Relaxed structures from a DFT study of Nb at the coincidence interface of Cu(111) with bcc Ta(110)

They can include metastable forms and reference structures, such as a clean host or a free molecule. Learned potentials proposed many of the starting structures, and made any amorphous part.

A periodic cell (Cu97NbTa40), relaxed in r2SCAN with the first 24 atoms held:
138
Lattice="7.5846 4.379 0 -2.5282 8.7579 0 0.9129 1.7468 23.9855" pbc="T T T"
Ta 0.338 3.872 20.048
Ta 3.619 4.77 20.002
Ta 6.896 5.652 20.015
Ta 4.634 7.392 20.05
Ta -0.975 8.268 20.037
Ta 0.043 10.903 19.997
Ta 3.338 11.817 20.033
Ta 1.357 6.507 20.109
Ta 2.33 9.189 20.098
Ta 5.619 10.016 20.083
Cu 1.108 2.26 22.237
Cu 2.27 4.449 22.222
Cu 5.094 4.63 22.236
Cu 1.385 11.192 22.22
Cu 3.554 6.615 22.31
Cu 6.22 6.824 22.319
Cu 0.084 9.008 22.298
Cu 5.026 13.202 22.303
Cu 4.904 8.844 22.408
Cu 3.815 10.988 22.425
Cu 6.289 11.154 22.401
Cu 7.389 9.021 22.455
Cu 1.112 6.769 22.619
Cu 2.482 8.844 22.604
Cu 2.819 2.092 0.334
Cu 0.258 2.047 0.407
Cu 6.599 4.242 0.391
Cu 4.074 4.25 0.398
Cu -0.961 8.675 0.372
Cu 2.817 10.818 0.413
Cu 1.533 4.211 0.497
Cu 2.817 6.384 0.548
Cu 5.322 6.422 0.505
Cu 4.087 8.605 0.509
Cu 1.542 8.652 0.499
Cu 5.362 10.844 0.45
Cu -1.019 4.245 0.589
Cu 0.256 6.465 0.598
Cu 1.57 1.351 2.457
Cu 0.285 3.509 2.55
Cu 2.835 3.521 2.492
Cu 5.36 3.526 2.478
Cu 6.626 5.707 2.506
Cu 1.554 10.104 2.499
Cu 4.073 10.092 2.518
Cu 5.357 12.295 2.486
Cu -1.009 5.713 2.597
Cu 1.537 5.694 2.574
Cu 4.083 5.692 2.55
Cu 0.271 7.921 2.563
Cu 2.795 7.889 2.554
Cu 5.318 7.884 2.584
Cu 4.102 2.793 4.549
Cu 0.316 0.61 4.55
Cu 1.573 2.8 4.558
Cu 0.274 4.981 4.617
Cu 2.818 4.979 4.588
Cu 5.367 4.983 4.562
Cu -0.99 7.172 4.632
Cu 1.531 7.161 4.622
Cu 4.06 7.161 4.618
Cu 6.609 7.173 4.59
Cu 2.81 9.347 4.588
Cu 0.287 9.373 4.577
Cu 5.318 9.354 4.636
Cu 4.093 11.547 4.564
Cu 0.309 2.079 6.601
Cu 2.829 2.069 6.621
Cu 6.642 4.248 6.596
Cu 1.554 4.268 6.636
Cu 4.1 4.252 6.592
Cu 5.352 6.449 6.628
Cu 1.535 8.618 6.649
Cu 2.833 10.785 6.621
Cu 0.278 6.437 6.717
Cu 2.8 6.434 6.674
Cu -0.975 8.627 6.673
Cu 4.065 8.613 6.71
Cu 6.611 8.643 6.667
Cu 5.33 10.8 6.717
Cu 2.822 3.564 8.633
Cu 6.649 5.719 8.615
Cu 2.854 12.236 8.578
Cu 1.535 1.356 8.679
Cu 0.326 3.542 8.691
Cu 4.101 5.728 8.663
Cu 5.414 7.915 8.73
Cu 1.547 10.062 8.669
Cu -0.953 5.724 8.811
Cu 1.576 5.712 8.801
Cu 0.279 7.903 8.774
Cu 2.773 7.884 8.762
Cu 5.322 12.249 8.751
Cu 4.07 10.015 8.854
Cu 5.433 4.89 10.554
Cu 1.548 11.604 10.56
Cu 1.659 2.853 10.78
Cu 6.788 7.069 10.757
Cu 0.17 9.483 10.75
Cu 5.299 13.686 10.791
Cu 0.353 4.888 10.876
Cu 2.972 5.008 10.867
Cu -0.983 7.296 10.888
Cu 3.964 11.449 10.896
Cu 1.457 7.085 10.961
Nb 4.194 7.293 10.957
Cu 2.565 9.353 10.955
Cu 5.513 9.506 10.986
Ta 0.95 1.698 13.112
Ta 1.913 4.311 13.132
Ta 5.257 5.222 13.068
Ta 0.717 8.697 13.142
Ta 1.682 11.314 13.079
Ta 5.049 12.222 13.149
Ta -0.314 6.102 13.182
Ta 6.215 7.876 13.177
Ta 3.98 9.597 13.182
Ta 2.966 6.951 13.256
Ta 0.303 3.898 15.434
Ta 3.615 4.748 15.415
Ta 6.891 5.646 15.408
Ta -0.934 8.275 15.445
Ta 0.055 10.894 15.397
Ta 3.349 11.783 15.404
Ta 1.348 6.523 15.474
Ta 4.624 7.401 15.497
Ta 2.34 9.171 15.482
Ta 5.622 10.038 15.479
Ta 0.954 1.706 17.72
Ta 1.963 4.339 17.736
Ta 5.245 5.21 17.726
Ta 1.7 11.34 17.719
Ta 4.998 12.22 17.743
Ta -0.309 6.08 17.802
Ta 2.971 6.971 17.786
Ta 6.258 7.836 17.765
Ta 0.7 8.709 17.778
Ta 3.978 9.601 17.803

A periodic cell (Cu97NbTa40), relaxed in r2SCAN with the first 24 atoms held:
138
Lattice="7.5846 4.379 0 -2.5282 8.7579 0 0.9129 1.7468 23.9855" pbc="T T T"
Ta 0.338 3.872 20.048
Ta 3.619 4.77 20.002
Ta 6.896 5.652 20.015
Ta 4.634 7.392 20.05
Ta -0.975 8.268 20.037
Ta 0.043 10.903 19.997
Ta 3.338 11.817 20.033
Ta 1.357 6.507 20.109
Ta 2.33 9.189 20.098
Ta 5.619 10.016 20.083
Cu 1.108 2.26 22.237
Cu 2.27 4.449 22.222
Cu 5.094 4.63 22.236
Cu 1.385 11.192 22.22
Cu 3.554 6.615 22.31
Cu 6.22 6.824 22.319
Cu 0.084 9.008 22.298
Cu 5.026 13.202 22.303
Cu 4.904 8.844 22.408
Cu 3.815 10.988 22.425
Cu 6.289 11.154 22.401
Cu 7.389 9.021 22.455
Cu 1.112 6.769 22.619
Cu 2.482 8.844 22.604
Cu 2.816 2.097 0.331
Cu 0.259 2.052 0.41
Cu 6.598 4.245 0.39
Cu 4.072 4.256 0.399
Cu -0.963 8.681 0.37
Cu 2.814 10.822 0.412
Cu 5.36 10.849 0.45
Cu 1.531 4.217 0.497
Cu 5.32 6.428 0.503
Cu 4.084 8.608 0.51
Cu 1.542 8.658 0.498
Cu -1.023 4.25 0.589
Cu 2.814 6.391 0.55
Cu 0.253 6.469 0.596
Cu 1.57 1.359 2.462
Cu 0.281 3.519 2.547
Cu 2.832 3.529 2.488
Cu 5.357 3.536 2.476
Cu 4.08 5.704 2.55
Cu 6.622 5.717 2.503
Cu 1.549 10.116 2.498
Cu 4.07 10.101 2.513
Cu 5.355 12.306 2.484
Cu -1.013 5.723 2.596
Cu 1.53 5.704 2.579
Cu 0.269 7.933 2.557
Cu 2.792 7.899 2.557
Cu 5.316 7.893 2.589
Cu 4.096 2.81 4.549
Cu 0.313 0.624 4.551
Cu 1.565 2.815 4.552
Cu 0.26 4.993 4.623
Cu 2.813 4.987 4.581
Cu 5.361 4.998 4.561
Cu -0.988 7.191 4.62
Cu 1.526 7.175 4.624
Cu 4.054 7.174 4.619
Cu 6.606 7.185 4.596
Cu 0.29 9.382 4.586
Cu 2.805 9.363 4.586
Cu 5.311 9.367 4.634
Cu 4.091 11.562 4.555
Cu 0.308 2.094 6.604
Cu 2.821 2.09 6.609
Cu 1.537 4.284 6.626
Cu 4.093 4.273 6.599
Cu 6.638 4.264 6.592
Cu 5.342 6.47 6.634
Cu 2.828 10.814 6.609
Cu 2.793 6.437 6.664
Cu 0.269 6.458 6.719
Cu -0.968 8.648 6.681
Cu 1.546 8.627 6.672
Cu 4.058 8.627 6.704
Cu 6.583 8.657 6.687
Cu 5.341 10.833 6.684
Cu 2.798 3.588 8.622
Cu 6.638 5.731 8.6
Cu 2.84 12.261 8.59
Cu 1.534 1.377 8.694
Cu 0.292 3.559 8.676
Cu 4.093 5.746 8.666
Cu 1.534 10.099 8.66
Cu 5.333 12.285 8.745
Cu 1.543 5.72 8.789
Cu -0.968 5.755 8.809
Cu 2.821 7.848 8.778
Cu 0.307 7.934 8.814
Cu 5.357 7.942 8.785
Cu 4.084 10.085 8.758
Cu 5.396 4.952 10.545
Cu 4.023 2.923 10.579
Cu 6.738 7.075 10.71
Cu 1.616 2.907 10.761
Cu 0.13 9.524 10.809
Cu 5.273 13.724 10.8
Cu 0.292 4.884 10.87
Cu 2.956 5.123 10.851
Cu -1.004 7.298 10.893
Cu 3.971 11.553 10.874
Cu 1.428 7.036 10.982
Cu 4.322 7.201 10.955
Nb 2.693 9.293 10.97
Cu 5.439 9.481 10.961
Ta 0.955 1.716 13.111
Ta 1.916 4.324 13.126
Ta 5.288 5.224 13.064
Ta 6.251 7.846 13.123
Ta 1.724 11.314 13.088
Ta 5.042 12.229 13.149
Ta -0.314 6.065 13.18
Ta 2.972 6.934 13.193
Ta 0.743 8.66 13.194
Ta 3.993 9.573 13.258
Ta 0.311 3.89 15.433
Ta 3.613 4.755 15.386
Ta 6.903 5.649 15.398
Ta -0.932 8.267 15.442
Ta 0.069 10.896 15.408
Ta 3.351 11.791 15.432
Ta 1.333 6.503 15.484
Ta 4.623 7.367 15.471
Ta 2.339 9.138 15.512
Ta 5.607 10.019 15.469
Ta 0.955 1.705 17.721
Ta 1.964 4.336 17.726
Ta 5.247 5.21 17.714
Ta 1.701 11.34 17.732
Ta -0.313 6.07 17.802
Ta 2.97 6.966 17.793
Ta 6.257 7.831 17.764
Ta 0.698 8.704 17.781
Ta 3.978 9.595 17.798
Ta 5.001 12.217 17.753

A periodic cell (Cu97NbTa40), relaxed in r2SCAN with the first 24 atoms held:
138
Lattice="7.5846 4.379 0 -2.5282 8.7579 0 0.9129 1.7468 23.9855" pbc="T T T"
Ta 0.338 3.872 20.048
Ta 3.619 4.77 20.002
Ta 6.896 5.652 20.015
Ta 4.634 7.392 20.05
Ta -0.975 8.268 20.037
Ta 0.043 10.903 19.997
Ta 3.338 11.817 20.033
Ta 1.357 6.507 20.109
Ta 2.33 9.189 20.098
Ta 5.619 10.016 20.083
Cu 1.108 2.26 22.237
Cu 2.27 4.449 22.222
Cu 5.094 4.63 22.236
Cu 1.385 11.192 22.22
Cu 3.554 6.615 22.31
Cu 6.22 6.824 22.319
Cu 0.084 9.008 22.298
Cu 5.026 13.202 22.303
Cu 4.904 8.844 22.408
Cu 3.815 10.988 22.425
Cu 6.289 11.154 22.401
Cu 7.389 9.021 22.455
Cu 1.112 6.769 22.619
Cu 2.482 8.844 22.604
Cu 2.802 2.113 0.334
Cu 0.246 2.069 0.414
Cu 4.059 4.271 0.399
Cu 6.584 4.262 0.392
Cu -0.977 8.696 0.37
Cu 2.8 10.837 0.41
Cu 5.346 10.866 0.449
Cu 1.518 4.236 0.499
Cu 5.306 6.443 0.501
Cu 4.073 8.626 0.509
Cu 1.527 8.675 0.498
Cu -1.034 4.265 0.588
Cu 2.802 6.409 0.555
Cu 0.24 6.487 0.591
Cu 1.543 1.387 2.467
Cu 2.804 3.561 2.491
Cu 5.33 3.562 2.479
Cu 6.596 5.745 2.506
Cu 1.521 10.146 2.503
Cu 4.042 10.13 2.514
Cu 5.326 12.335 2.486
Cu 0.262 3.547 2.552
Cu 1.507 5.737 2.577
Cu 4.057 5.732 2.552
Cu -1.037 5.754 2.584
Cu 2.769 7.934 2.553
Cu 5.293 7.921 2.582
Cu 0.24 7.962 2.557
Cu 0.271 0.663 4.559
Cu 1.535 2.851 4.565
Cu 4.05 2.855 4.554
Cu 0.228 5.038 4.61
Cu 2.776 5.038 4.587
Cu 5.325 5.032 4.562
Cu -1.033 7.231 4.618
Cu 1.494 7.229 4.614
Cu 4.021 7.221 4.611
Cu 6.573 7.225 4.588
Cu 0.25 9.423 4.598
Cu 2.764 9.409 4.595
Cu 5.276 9.409 4.621
Cu 4.049 11.6 4.562
Cu 0.264 2.143 6.607
Cu 2.775 2.134 6.644
Cu 1.494 4.341 6.62
Cu 4.037 4.33 6.606
Cu 6.583 4.302 6.61
Cu 5.3 6.512 6.61
Cu 2.76 10.878 6.615
Cu 0.233 6.524 6.676
Cu 2.747 6.522 6.665
Cu -1.03 8.692 6.69
Cu 1.498 8.695 6.701
Cu 4.008 8.687 6.693
Cu 6.548 8.707 6.658
Cu 5.281 10.879 6.691
Cu 5.285 3.578 8.617
Cu 2.73 3.652 8.636
Cu 4.02 5.834 8.643
Cu 6.59 5.78 8.588
Cu 1.47 1.42 8.709
Cu 0.242 3.63 8.673
Cu -0.985 5.814 8.741
Cu 1.511 5.818 8.746
Cu 5.305 7.985 8.716
Cu 1.482 10.169 8.728
Cu 3.971 10.159 8.746
Cu 0.24 8.003 8.795
Cu 2.773 7.982 8.849
Cu 5.264 12.303 8.803
Cu 5.305 5.086 10.522
Cu 3.91 3.007 10.632
Cu 6.649 7.151 10.684
Cu 1.495 2.928 10.764
Cu 0.348 5.016 10.836
Cu 2.88 5.172 10.824
Cu 0.148 9.614 10.821
Cu 5.202 13.755 10.817
Cu 1.475 7.202 10.925
Cu 4.175 7.282 10.919
Cu -0.95 7.426 10.942
Cu 3.753 11.644 10.943
Cu 2.577 9.399 10.986
Nb 5.336 9.591 10.956
Ta 0.998 1.649 13.108
Ta 1.965 4.272 13.125
Ta 5.254 5.152 13.052
Ta 6.27 7.814 13.143
Ta 1.735 11.275 13.105
Ta -0.306 6.048 13.206
Ta 2.958 6.894 13.168
Ta 0.722 8.657 13.172
Ta 5.049 12.156 13.156
Ta 4 9.537 13.261
Ta 0.336 3.862 15.44
Ta 3.617 4.727 15.394
Ta 6.899 5.624 15.381
Ta 0.086 10.865 15.409
Ta 3.366 11.766 15.441
Ta 1.341 6.487 15.469
Ta 4.628 7.344 15.462
Ta -0.932 8.252 15.46
Ta 2.374 9.119 15.472
Ta 5.65 9.995 15.514
Ta 0.959 1.693 17.713
Ta 1.972 4.323 17.734
Ta 5.248 5.196 17.711
Ta 1.708 11.326 17.734
Ta -0.301 6.066 17.805
Ta 2.975 6.954 17.778
Ta 6.263 7.82 17.765
Ta 0.708 8.698 17.781
Ta 3.989 9.584 17.8
Ta 5.003 12.207 17.762

A periodic cell (Cu97NbTa40), relaxed in r2SCAN with the first 24 atoms held:
138
Lattice="7.5846 4.379 0 -2.5282 8.7579 0 0.9129 1.7468 23.9855" pbc="T T T"
Ta 0.338 3.872 20.048
Ta 3.619 4.77 20.002
Ta 6.896 5.652 20.015
Ta 4.634 7.392 20.05
Ta -0.975 8.268 20.037
Ta 0.043 10.903 19.997
Ta 3.338 11.817 20.033
Ta 1.357 6.507 20.109
Ta 2.33 9.189 20.098
Ta 5.619 10.016 20.083
Cu 1.108 2.26 22.237
Cu 2.27 4.449 22.222
Cu 5.094 4.63 22.236
Cu 1.385 11.192 22.22
Cu 3.554 6.615 22.31
Cu 6.22 6.824 22.319
Cu 0.084 9.008 22.298
Cu 5.026 13.202 22.303
Cu 4.904 8.844 22.408
Cu 3.815 10.988 22.425
Cu 6.289 11.154 22.401
Cu 7.389 9.021 22.455
Cu 1.112 6.769 22.619
Cu 2.482 8.844 22.604
Cu 2.832 2.084 0.332
Cu 0.273 2.036 0.408
Cu 4.088 4.241 0.399
Cu 6.613 4.231 0.39
Cu -0.946 8.665 0.367
Cu 2.832 10.807 0.412
Cu 5.377 10.835 0.448
Cu 1.545 4.201 0.493
Cu 2.828 6.373 0.549
Cu 5.333 6.413 0.503
Cu 1.558 8.643 0.502
Cu 4.101 8.594 0.508
Cu -1.006 4.232 0.592
Cu 0.272 6.454 0.597
Cu 1.6 1.331 2.453
Cu 2.859 3.505 2.488
Cu 5.388 3.51 2.476
Cu 6.646 5.691 2.5
Cu 1.582 10.09 2.497
Cu 4.102 10.074 2.514
Cu 5.387 12.279 2.48
Cu 0.309 3.487 2.55
Cu -0.979 5.694 2.593
Cu 1.56 5.671 2.578
Cu 4.108 5.674 2.554
Cu 0.299 7.902 2.559
Cu 2.823 7.87 2.553
Cu 5.343 7.864 2.592
Cu 0.352 0.591 4.535
Cu 1.612 2.766 4.549
Cu 4.14 2.775 4.548
Cu 0.305 4.944 4.625
Cu 2.852 4.95 4.593
Cu 5.402 4.96 4.566
Cu -0.947 7.146 4.62
Cu 1.573 7.129 4.617
Cu 4.095 7.133 4.629
Cu 6.641 7.144 4.601
Cu 0.337 9.343 4.573
Cu 2.853 9.323 4.58
Cu 5.364 9.329 4.633
Cu 4.137 11.524 4.553
Cu 0.358 2.045 6.602
Cu 2.888 2.031 6.611
Cu 1.598 4.209 6.629
Cu 4.145 4.232 6.606
Cu 6.694 4.222 6.582
Cu -0.922 8.604 6.639
Cu 1.607 8.571 6.646
Cu 2.89 10.765 6.601
Cu 0.328 6.391 6.695
Cu 2.854 6.392 6.692
Cu 5.388 6.418 6.656
Cu 4.128 8.587 6.697
Cu 6.646 8.597 6.704
Cu 5.394 10.775 6.701
Cu 2.889 3.507 8.633
Cu 6.705 5.677 8.609
Cu 1.63 10.005 8.638
Cu 2.916 12.219 8.567
Cu 0.361 3.478 8.721
Cu 4.159 5.698 8.738
Cu 0.333 7.861 8.717
Cu -0.917 10.078 8.666
Cu 5.393 12.229 8.724
Cu 1.633 5.612 8.757
Cu -0.887 5.679 8.822
Cu 2.9 7.841 8.774
Cu 5.432 7.876 8.802
Cu 4.14 10.018 8.787
Cu 1.653 11.517 10.521
Cu 5.543 4.848 10.584
Cu 0.292 9.449 10.726
Cu 1.734 2.839 10.787
Cu 6.775 6.98 10.777
Cu 5.432 13.682 10.764
Cu 0.315 4.772 10.922
Cu 3.143 4.945 10.939
Cu -1.013 7.223 10.869
Cu 2.775 9.305 10.902
Cu 5.464 9.396 10.939
Cu 4.046 11.444 10.854
Nb 1.557 7.024 10.968
Cu 4.33 7.202 10.986
Ta 1.694 11.364 13.047
Ta 0.913 1.76 13.097
Ta 5.228 5.245 13.082
Ta 4.994 12.268 13.143
Ta 1.902 4.375 13.158
Ta -0.335 6.107 13.209
Ta 6.231 7.876 13.157
Ta 0.695 8.714 13.171
Ta 3.987 9.63 13.175
Ta 2.958 6.978 13.266
Ta 3.596 4.766 15.428
Ta 6.872 5.672 15.402
Ta 0.058 10.91 15.378
Ta 3.337 11.806 15.404
Ta 0.3 3.906 15.452
Ta 1.307 6.537 15.519
Ta 4.586 7.415 15.462
Ta -0.966 8.295 15.452
Ta 2.335 9.187 15.479
Ta 5.61 10.049 15.469
Ta 0.949 1.713 17.712
Ta 1.958 4.345 17.746
Ta 5.238 5.219 17.729
Ta 1.696 11.35 17.714
Ta -0.322 6.083 17.807
Ta 2.961 6.978 17.794
Ta 6.247 7.838 17.766
Ta 0.693 8.718 17.78
Ta 3.973 9.609 17.791
Ta 4.988 12.229 17.75

A periodic cell (Cu97NbTa40), relaxed in r2SCAN with the first 24 atoms held:
138
Lattice="7.5846 4.379 0 -2.5282 8.7579 0 0.9129 1.7468 23.9855" pbc="T T T"
Ta 0.338 3.872 20.048
Ta 3.619 4.77 20.002
Ta 6.896 5.652 20.015
Ta 4.634 7.392 20.05
Ta -0.975 8.268 20.037
Ta 0.043 10.903 19.997
Ta 3.338 11.817 20.033
Ta 1.357 6.507 20.109
Ta 2.33 9.189 20.098
Ta 5.619 10.016 20.083
Cu 1.108 2.26 22.237
Cu 2.27 4.449 22.222
Cu 5.094 4.63 22.236
Cu 1.385 11.192 22.22
Cu 3.554 6.615 22.31
Cu 6.22 6.824 22.319
Cu 0.084 9.008 22.298
Cu 5.026 13.202 22.303
Cu 4.904 8.844 22.408
Cu 3.815 10.988 22.425
Cu 6.289 11.154 22.401
Cu 7.389 9.021 22.455
Cu 1.112 6.769 22.619
Cu 2.482 8.844 22.604
Cu 2.83 2.066 0.333
Cu 0.272 2.017 0.408
Cu 4.087 4.223 0.401
Cu 6.609 4.215 0.387
Cu -0.947 8.648 0.374
Cu 2.83 10.793 0.414
Cu 1.543 4.182 0.49
Cu 2.826 6.356 0.545
Cu 5.333 6.396 0.504
Cu 1.558 8.627 0.505
Cu 4.099 8.576 0.508
Cu 5.376 10.816 0.451
Cu -1.007 4.216 0.592
Cu 0.27 6.435 0.598
Cu 1.597 1.3 2.459
Cu 0.308 3.455 2.545
Cu 2.855 3.471 2.488
Cu 5.386 3.479 2.479
Cu 6.644 5.658 2.502
Cu 4.098 10.041 2.517
Cu 1.579 10.06 2.498
Cu 5.38 12.248 2.477
Cu 1.556 5.637 2.576
Cu 4.102 5.644 2.551
Cu -0.984 5.66 2.599
Cu 2.821 7.837 2.557
Cu 5.338 7.832 2.593
Cu 0.298 7.867 2.559
Cu 0.349 0.545 4.542
Cu 4.137 2.73 4.546
Cu 1.606 2.727 4.556
Cu 0.299 4.896 4.625
Cu 2.847 4.904 4.595
Cu 5.396 4.918 4.561
Cu -0.959 7.105 4.611
Cu 1.57 7.078 4.618
Cu 4.09 7.088 4.636
Cu 6.643 7.1 4.594
Cu 0.333 9.293 4.568
Cu 2.847 9.276 4.585
Cu 5.351 9.278 4.648
Cu 4.131 11.48 4.554
Cu 0.354 1.99 6.609
Cu 1.591 4.163 6.644
Cu 4.145 4.171 6.601
Cu 5.403 6.365 6.642
Cu -0.924 8.54 6.648
Cu 1.602 8.494 6.647
Cu 0.355 10.727 6.593
Cu 2.883 10.708 6.6
Cu 4.155 12.927 6.585
Cu 0.305 6.336 6.673
Cu 2.848 6.332 6.708
Cu 4.103 8.511 6.735
Cu 6.64 8.535 6.706
Cu 5.374 10.714 6.698
Cu 2.887 3.437 8.627
Cu 6.716 5.612 8.636
Cu 1.63 9.914 8.604
Cu 2.914 12.152 8.58
Cu 0.372 3.418 8.743
Cu 4.211 5.618 8.697
Cu 0.334 7.769 8.72
Cu -0.915 10.011 8.652
Cu 5.379 12.163 8.715
Cu -0.927 5.601 8.788
Cu 1.572 5.591 8.757
Cu 5.434 7.797 8.807
Cu 4.109 9.93 8.796
Cu 2.874 7.713 8.885
Cu 1.676 11.354 10.507
Cu 5.595 4.735 10.652
Cu 0.313 9.314 10.657
Cu 1.738 2.691 10.809
Cu 6.798 6.921 10.809
Cu -1.006 7.136 10.822
Cu 5.476 13.606 10.768
Cu 0.321 4.751 10.919
Nb 3.024 4.956 10.936
Cu 1.408 7.033 10.947
Cu 5.466 9.33 10.921
Cu 4.059 11.319 10.855
Cu 4.378 7.166 11.003
Cu 2.745 9.123 10.961
Ta 1.706 11.41 13.041
Ta 0.89 1.74 13.106
Ta 5.17 5.324 13.128
Ta 0.668 8.764 13.126
Ta 4.979 12.274 13.139
Ta 1.911 4.382 13.242
Ta -0.318 6.161 13.158
Ta 2.914 7.039 13.2
Ta 6.234 7.938 13.166
Ta 4.011 9.67 13.18
Ta 6.858 5.697 15.404
Ta -0.974 8.317 15.429
Ta 2.328 9.2 15.45
Ta 0.065 10.926 15.399
Ta 3.331 11.821 15.415
Ta 0.313 3.939 15.45
Ta 3.6 4.817 15.463
Ta 1.309 6.586 15.496
Ta 4.595 7.454 15.471
Ta 5.621 10.078 15.466
Ta 0.948 1.724 17.723
Ta 1.959 4.357 17.744
Ta 5.238 5.23 17.727
Ta 1.698 11.357 17.725
Ta 4.989 12.238 17.745
Ta -0.32 6.1 17.8
Ta 2.959 6.994 17.798
Ta 6.251 7.855 17.769
Ta 0.69 8.731 17.765
Ta 3.973 9.619 17.783

A periodic cell (Cu97NbTa40), relaxed in r2SCAN with the first 24 atoms held:
138
Lattice="7.5846 4.379 0 -2.5282 8.7579 0 0.9129 1.7468 23.9855" pbc="T T T"
Ta 0.338 3.872 20.048
Ta 3.619 4.77 20.002
Ta 6.896 5.652 20.015
Ta 4.634 7.392 20.05
Ta -0.975 8.268 20.037
Ta 0.043 10.903 19.997
Ta 3.338 11.817 20.033
Ta 1.357 6.507 20.109
Ta 2.33 9.189 20.098
Ta 5.619 10.016 20.083
Cu 1.108 2.26 22.237
Cu 2.27 4.449 22.222
Cu 5.094 4.63 22.236
Cu 1.385 11.192 22.22
Cu 3.554 6.615 22.31
Cu 6.22 6.824 22.319
Cu 0.084 9.008 22.298
Cu 5.026 13.202 22.303
Cu 4.904 8.844 22.408
Cu 3.815 10.988 22.425
Cu 6.289 11.154 22.401
Cu 7.389 9.021 22.455
Cu 1.112 6.769 22.619
Cu 2.482 8.844 22.604
Cu 2.802 2.124 0.331
Cu 0.247 2.078 0.412
Cu 4.058 4.281 0.396
Cu 6.583 4.271 0.392
Cu -0.977 8.706 0.37
Cu 2.801 10.847 0.411
Cu 5.345 10.874 0.45
Cu 1.521 4.247 0.503
Cu 5.306 6.455 0.502
Cu 4.072 8.639 0.511
Cu 1.526 8.684 0.497
Cu -1.033 4.276 0.587
Cu 2.803 6.421 0.556
Cu 0.238 6.497 0.591
Cu 1.545 1.407 2.465
Cu 2.81 3.579 2.498
Cu 5.33 3.581 2.479
Cu 4.059 5.75 2.547
Cu 6.597 5.764 2.503
Cu 4.042 10.149 2.519
Cu 1.523 10.165 2.5
Cu 5.327 12.352 2.482
Cu 0.264 3.566 2.55
Cu -1.036 5.771 2.589
Cu 1.507 5.757 2.575
Cu 5.294 7.943 2.58
Cu 0.238 7.981 2.558
Cu 2.765 7.954 2.557
Cu 0.274 0.69 4.55
Cu 1.54 2.88 4.567
Cu 4.059 2.877 4.567
Cu 0.232 5.065 4.614
Cu 2.776 5.068 4.579
Cu 5.326 5.063 4.559
Cu 4.021 7.244 4.601
Cu -1.035 7.257 4.62
Cu 1.484 7.258 4.62
Cu 6.575 7.255 4.586
Cu 2.764 9.436 4.603
Cu 5.276 9.435 4.625
Cu 0.256 9.456 4.591
Cu 4.049 11.627 4.562
Cu 0.271 2.177 6.598
Cu 6.583 4.344 6.594
Cu 1.505 4.378 6.62
Cu 4.037 4.369 6.595
Cu 2.734 6.56 6.646
Cu 5.301 6.553 6.609
Cu 2.776 10.905 6.645
Cu 2.789 2.173 6.66
Cu 0.211 6.558 6.7
Cu -1.014 8.741 6.663
Cu 1.495 8.738 6.714
Cu 4.008 8.709 6.687
Cu 6.545 8.747 6.663
Cu 5.279 10.91 6.693
Cu 5.279 3.637 8.616
Cu 0.247 3.667 8.644
Cu 6.588 5.824 8.582
Cu 3.997 5.888 8.614
Cu 1.488 1.47 8.71
Cu 2.738 3.699 8.657
Cu 1.482 5.86 8.728
Cu 5.304 8.027 8.723
Cu 5.287 12.389 8.726
Cu -1.031 5.865 8.8
Cu 2.747 8.011 8.836
Cu 0.233 8.062 8.802
Cu 4.022 10.144 8.775
Cu 1.516 10.235 8.788
Cu 5.256 5.218 10.51
Cu 6.631 7.233 10.641
Cu 3.863 3.115 10.724
Cu 1.466 2.968 10.762
Cu 0.317 5.032 10.799
Cu 7.742 5.112 10.816
Cu 2.844 5.287 10.796
Cu 0.152 9.648 10.844
Cu 1.419 7.229 10.922
Cu -1.008 7.431 10.927
Cu 4.175 7.438 10.93
Cu 5.47 9.513 10.938
Cu 2.574 9.369 11.007
Nb 3.88 11.627 10.954
Ta 5.275 5.13 13.042
Ta 1.012 1.679 13.115
Ta 1.993 4.277 13.116
Ta -0.295 6.017 13.147
Ta 6.309 7.792 13.111
Ta 2.951 6.872 13.166
Ta 0.726 8.607 13.179
Ta 4.048 9.493 13.212
Ta 1.803 11.204 13.159
Ta 5.048 12.156 13.245
Ta 0.353 3.854 15.421
Ta 3.634 4.721 15.402
Ta 6.899 5.623 15.405
Ta 4.637 7.344 15.431
Ta 0.101 10.85 15.409
Ta 1.342 6.467 15.464
Ta -0.942 8.227 15.456
Ta 2.365 9.088 15.487
Ta 5.656 9.957 15.495
Ta 3.368 11.726 15.481
Ta 0.964 1.687 17.725
Ta 1.976 4.32 17.73
Ta 5.25 5.196 17.721
Ta 1.709 11.319 17.735
Ta -0.3 6.054 17.798
Ta 2.977 6.948 17.77
Ta 6.27 7.813 17.751
Ta 0.706 8.683 17.785
Ta 3.992 9.574 17.809
Ta 5.005 12.2 17.759
